First-principles data

Formula & Symmetry & Theory & Energy of mixing from Ta2O5 and Nb2O5 in the Pbam structure [meV/atom] \\
\hline
monoclinic Nb$_{3}$TaO$_{10}$ & Pm & DFT (PBEsol) & 0.616 \\
monoclinic NbTa$_{3}$O$_{10}$ & Pm & DFT (r2SCAN) & 0.711 \\